Computed values

When C at the Σ5 (310)/[001] symmetric tilt GB in body-centred cubic W (most favorable interstitial site, 1 solute per 0.79 nm² of boundary) is calculated with r²SCAN (remark: this method missed its lab check), the segregation energy relative to an interstitial site in bulk W (negative = favorable segregation) is -2.88 eV.